## CdZn4SSe4 (I-4m2)
DFT-r2SCAN results
mean electron mass: 0.13 m_e

## Ca2GeSiN4 (I-4, No. 82)
DFT-PBEsol results
calculated widest gap near the Fermi level: 3.664 eV
calculated gap between filled and empty levels: 3.664 eV